Calculated properties

Calculations on a Ga atom (bonded to 4 O; 3.51 Å from the defect) at two interstitial H from a split H2 (charge 0; as one H on metal and a hydroxyl; the metals nearest to either H are Zn at 1.6 Å, Ga at 2.4 Å, Zn at 2.5 Å, Ga at 2.6 Å and Zn at 2.7 Å) in a-InGaZnO4 at a low density of 5.53 g/cm³ with HSE06 on r2SCAN geometries (remark: such values missed their lab check; a learned potential made the glass) yield a C_Q (e²qQ/h) of ⁷¹Ga of 19.1 MHz.

With HSE06 on r2SCAN geometries, we obtain for a Ga atom (bonded to 4 O; 2.85 Å from the defect) at an O vacancy holding one H (charge -1; as H on metal; the missing O was bonded to 3 Ga; nearest metals Ga at 1.4 Å, Ga at 1.5 Å, Ga at 2.6 Å, Ga at 2.8 Å and Ga at 3.4 Å) in a-Ga2O3 (remark: such values missed their lab check; a learned potential made the glass; the structure isn't a minimum in HSE06; metals trap two of the electrons; the sign means little, as η is near 1) a C_Q (e²qQ/h) of ⁷¹Ga of 11.6 MHz.

With DFT-r2SCAN, we obtain for a Ga atom (bonded to 4 O; 3.56 Å from the defect) at an O vacancy (charge +2; the missing O was bonded to 3 Ga; nearest metals Ga at 2.4 Å, Ga at 2.8 Å, Ga at 2.9 Å, Ga at 3.2 Å and Ga at 3.3 Å) in amorphous mixed oxide of indium, gallium and zinc in the atomic proportions 1:4:1 (remark: such values missed their lab check; a learned potential made the glass; includes a lasting rearrangement of the glass; the sign means little, as η is near 1) a C_Q (e²qQ/h) of ⁷¹Ga of -19.9 MHz and an electric field gradient asymmetry parameter of 1.

Calculations on a Ga atom (neighbours O at 1.83, 1.84, 1.84 and 1.87 Å; nearest metal Ga at 2.86 Å; 2.46 Å from the defect) at an O vacancy (charge +2; the missing O was bonded to 3 Ga; nearest metals Ga at 2.2 Å, Ga at 2.4 Å, Ga at 2.5 Å, Ga at 2.5 Å and Ga at 2.8 Å) in amorphous gallium zinc oxide with an atomic Ga:Zn ratio of 5:1 with DFT-r2SCAN (remark: such values missed their lab check; a learned potential made the glass; includes a lasting rearrangement of the glass) yield a C_Q (e²qQ/h) of ⁷¹Ga of 10.5 MHz and an electric field gradient asymmetry parameter of 0.31.